crystal & symmetry & system & theory & remark & theoretical widest gap near the Fermi level [eV] & theoretical gap between filled and empty levels [eV] \\
\hline
Sc$_2$MnS$_4$ & Fd$\bar{3}$m, cubic & V$_\text{Sc}^{×}$, 28 atoms/cell & r2SCAN & not the ground state & 1.015 & 0.000 \\